Simulation summary

| Compound | Space group | Case | Functional | E_form [eV] |
|---|---|---|---|---|
| SnGe4SiN8 | I-4 | neutral N vacancy (next to 2 Ge and 1 Si), 28-atom cell, from the pure elements | PBEsol | 3.1 |
| C₁₀CrTi₈W | C2/m | neutral chromium-on-titanium antisite defect (Cr_Ti) (site 3 of 4), 40-site supercell, all Δμ = 0 relative to the elemental phases | PBEsol | 2.2 |